LiCeGe (P6₃/mmc) by GAM (remark: doubtful; without LO-TO splitting) → highest phonon wavenumber at q = 0 (without LO–TO splitting) 405 1/cm
V₃W₂ (Fmmm) by r2SCAN meta-GGA → N(E) within ~0.2 eV of EF 0.994 states/eV per atom